LDA gives Mg2PtSn (space group P4/mmm) (remark: doubtful) a mean Fermi velocity of 7.884 10⁵ m/s.
PBEsol predicts that BaLa2InN (space group P4/mmm) has a bulk modulus of 57 GPa.